{"compound": "baddeleyite (zirconium(IV) oxide)", "system": "C(O)-C(O) associate, charge -1, spin 1/2, on the O site with 4 Zr at a mean 2.21 Å and the O site with 3 Zr at a mean 2.09 Å, about C1 symmetry, nucleus: Zr with 5 O at 2.04 to 2.51 Å and 2 C at 2.14 to 2.18 Å, 2.18 Å from the atom with the most spin", "method": "r2SCAN on HSE06 geometries", "remark": "not checked against measurements; this charge is never the stable one", "⁹¹Zr quadrupole coupling constant C_Q [MHz]": -59.7}
{"compound": "hafnium zirconate", "space_group": "#7", "system": "Sc(Hf)-V(O) associate, polar orthorhombic phase, Hf and Zr in alternate (001) planes, charge 0, spin 1/2, on the O site with 2 Hf and 1 Zr at a mean 2.11 Å, about C1 symmetry, nucleus: Zr with 6 O at 2.02 to 2.22 Å, with the most spin", "method": "DD-PBE0 on HSE06 geometries", "⁹¹Zr quadrupole coupling constant C_Q [MHz]": -60.0, "N↑ − N↓ in the atom's Voronoi cell [electrons]": 0.243}
{"compound": "zircon (ZrSiO4)", "system": "point defect N(O), charge +3, spin 1, about C1 symmetry, nucleus: Zr with 8 O at 2.02 to 2.71 Å, 3.68 Å from the atom with the most spin", "method": "DD-PBE0 on HSE06 geometries", "remark": "this charge is never the stable one; a lower, rearranged state exists", "⁹¹Zr quadrupole coupling constant C_Q [MHz]": -50.9, "N↑ − N↓ in the atom's Voronoi cell [electrons]": 0.006}